Task: estimate the r2SCAN0 result for Ba2Hg(BO3)2 (Aea2).
Answer: sulfidation energy with H2S -4.01 eV per H₂S